Computed values

At the DFT (r2SCAN) level, a Ga atom (bonded to 4 O; 3.12 Å from the defect) at an O vacancy holding one H (charge +1; as H on metal; the missing O was bonded to 2 Ga and 1 Zn; nearest metals Zn at 1.9 Å, Ga at 2.0 Å, Ga at 2.5 Å, Ga at 3.1 Å and Ga at 3.2 Å) in amorphous ternary oxide containing gallium and zinc in a mole ratio of 2 to 1 (remark: not checked against measurements; a learned potential made the glass; without the cell's charged background, about 0.2 eV higher per unit of positive charge; with the core hole its sign may differ) shows an initial-state Ga 1s core-level binding energy shift relative to the Ga average in the defect-free film of 0.42 eV and a Ga 1s binding energy shift in the initial-state approximation, relative to the same atom without the defect of 0.22 eV.
At the DFT (r2SCAN) level, a Ga atom (bonded to 4 O; 2.62 Å from the defect) (the lower in shift of 2 such) at interstitial H (charge -1; as H on metal; nearest metals Zn at 1.7 Å, Ga at 1.7 Å, Ga at 2.6 Å, Ga at 2.6 Å and Ga at 3.3 Å) in amorphous Ga-Zn oxide (Ga:Zn = 5:1) (remark: not checked against measurements; a learned potential made the glass; usually not the lowest form at this charge; without the cell's charged background, about 0.2 eV higher per unit of positive charge; with the core hole its sign may differ) shows an initial-state Ga 1s core-level binding energy shift relative to the Ga average in the defect-free film of -0.01 eV and a Ga 1s binding energy shift in the initial-state approximation, relative to the same atom without the defect of -0.04 eV.
According to DFT (r2SCAN), a Ga atom (bonded to 4 O; 3.49 Å from the defect) at an O vacancy holding one H (charge +1; as H on metal; the missing O was bonded to 3 Ga; nearest metals Ga at 2.0 Å, Ga at 2.1 Å, Ga at 2.2 Å, In at 3.5 Å and In at 3.7 Å) in amorphous In-Ga oxide (In:Ga = 1:5) (remark: not checked against measurements; a learned potential made the glass; without the cell's charged background, about 0.2 eV higher per unit of positive charge; with the core hole its sign may differ) has an initial-state Ga 1s core-level binding energy shift relative to the Ga average in the defect-free film of 0.80 eV and a Ga 1s binding energy shift in the initial-state approximation, relative to the same atom without the defect of -0.06 eV.